DFT results

Within r2SCAN, Ba<sub>5</sub>Ir<sub>2</sub>O<sub>9</sub> (space group P321) (remark: signs depend on the cell's orientation) is found to have a piezoelectric strain constant d11 of -0.6 pC/N and a piezoelectric strain constant d14 of 0.3 pC/N.
Within r2SCAN+rVV10 and r2SCAN, MgGaAlTe<sub>3</sub>Se (space group P1) (remark: signs depend on the cell's orientation) is found to have a piezoelectric strain constant d11 of -0.2 pC/N, a piezoelectric strain constant d12 of -0.2 pC/N, a piezoelectric strain constant d13 of 0.6 pC/N, a piezoelectric strain constant d14 of 3.1 pC/N, a piezoelectric strain constant d15 of 0.1 pC/N and a piezoelectric strain constant d16 of -0.3 pC/N.
Within r2SCAN and HSE06, Gd3MgAlS7 (space group P63) (remark: signs depend on the cell's orientation) is found to have a piezoelectric strain constant d14 of 0.5 pC/N, a piezoelectric strain constant d15 of 1.4 pC/N, a piezoelectric strain constant d31 of 3.2 pC/N and a piezoelectric strain constant d33 of -13.6 pC/N.
Within r2SCAN, CaP<sub>2</sub>N<sub>4</sub> (space group Cc) (remark: signs depend on the cell's orientation) is found to have a piezoelectric strain constant d11 of 14.0 pC/N, a piezoelectric strain constant d12 of -2.1 pC/N, a piezoelectric strain constant d13 of -6.9 pC/N, a piezoelectric strain constant d15 of -2.2 pC/N, a piezoelectric strain constant d24 of -6.3 pC/N and a piezoelectric strain constant d26 of -2.7 pC/N.